First-principles data

La3RuZn2 (space group P4/mmm), -2.4% biaxial strain in the (001) plane, other dimensions held by r2SCAN meta-GGA → minimum optical phonon frequency ω_min at the Γ point (imaginary modes negative) 46.30 cm-1